Simulation summary

* Ti2ZrHfO8 (#89), -1.5% uniaxial strain along [110]: MACE-MPA-0 (machine-learned potential) strain energy 0.972 meV/atom, longitudinal stress in uniaxial tension (+) or compression (−) -1.949 GPa
* CrLaTeO6 (#163), +1.5% uniaxial strain along [11-20]: MACE-MPA-0 (machine-learned potential) strain energy 1.552 meV/atom, longitudinal stress in uniaxial tension (+) or compression (−) 2.451 GPa
* Al2NiCo (#123), -1.2% biaxial strain in the (100) plane: PET-OMAD-S (machine-learned potential) strain energy 2.292 meV/atom, mean in-plane stress (negative in compression) -2.564 GPa
* ordered In0.5Ga0.5P (#156), -2.25% biaxial strain in the (10-10) plane, other dimensions held: MACE-MPA-0 (machine-learned potential) strain energy 13.28 meV/atom, mean in-plane stress (negative in compression) -4.149 GPa
* SnGe2Si3N8 (#6), +2.4% biaxial strain in the (010) plane: r2SCAN meta-GGA strain energy 17.47 meV/atom, mean in-plane stress (negative in compression) 9.645 GPa
* half-Heusler NiLuSb (#216), +1.2% biaxial strain in the (111) plane: GGA-PBEsol strain energy 3.469 meV/atom, mean in-plane stress (negative in compression) 2.396 GPa
* SnSi11 (#115), +1% biaxial strain in the (001) plane: GFN1-xTB (tight binding) strain energy 1.696 meV/atom, mean in-plane stress (negative in compression) 1.178 GPa
* AlInO3 (#194), +1.5% biaxial strain in the (0001) plane, other dimensions held: PET-OMAD-S (machine-learned potential) strain energy 6.581 meV/atom, mean in-plane stress (negative in compression) 6.185 GPa